Computed values

| Compound | Space group | Method | Remark | top zone-centre optical mode [1/cm] |
|---|---|---|---|---|
| Ag2ZnGa | Cmmm, No. 65 | DFT (PBEsol) | without LO-TO splitting | 183 |
| WSn3S5Se3 | Pm, No. 6 | r2SCAN+rVV10 | without LO-TO splitting | 377 |